Calculated properties

Compound & Symmetry & Case & experiment & Theory & Remark & Result \\
\hline
ordered AlP$_{0.5}$Sb$_{0.5}$ & Cm & - & - & OFR2 & - & atomic volume 24.4 Å^3/atom \\
LaRu2Si2N & I4/mmm & +3% uniaxial strain along [110], other dimensions held & - & DFT-HSE06 & - & calculated band gap 0.00 eV \\
Ga$_{4}$In$_{3}$P$_{6}$As & R3m & -1.5% (0001) biaxial strain & - & DFT-HSE06 & - & calculated band gap 1.61 eV \\
Ru$_{2}$HfP$_{2}$ & I4/mmm & - & - & DFT-r2SCAN & without LO-TO splitting & top zone-centre optical mode 549 1/cm \\
GaScAg$_{2}$SSe$_{3}$ & P1 & - & - & DFT-PBEsol & - & atomic volume 24.5 Å^3/atom \\
BSe & R-3m & +1.6% biaxial strain in the (0001) plane & - & DFT (LDA) & - & total energy per atom referenced to zero strain 6.863 meV/atom; average in-plane stress (σ$_{xx}$ + σ$_{yy}$)/2 (tensile > 0) 4.418 GPa \\
RuNiPd$_{8}$V$_{2}$ & C2/m & - & - & DFT-r2SCAN & - & atomic volume 14.0 Å^3/atom \\
magnesium metasilicate post-perovskite & Cmcm & sheared by +2.25% between the [010] and [100] axes & unstrained MgSiO3 (enstatite, Pbca): band gap = 8.8 eV (300 K, normal-incidence specular reflectance) & DFT-HSE06 & - & calculated lowest direct band-gap energy E$_{dir}$ 7.095 eV; total energy per atom referenced to zero strain 0.925 meV/atom; σ$_{shear}$ 1.624 GPa \\